an O vacancy near the interface of amorphous HfO2 on amorphous InGaZn4O7, 2.7 Å into the amorphous InGaZn4O7 from interface 1 by DFT-r2SCAN (remark: one site in one model; one charge is only metastable; includes a wider rearrangement of the stack; an unsure charge correction; a lower structure may be missing; the same calculation in HSE06 missed its lab check) → transition level above valence band of amorphous InGaZn4O7 (+2/+1) 3.49 eV, transition level above valence band of amorphous InGaZn4O7 (+2/0) 2.38 eV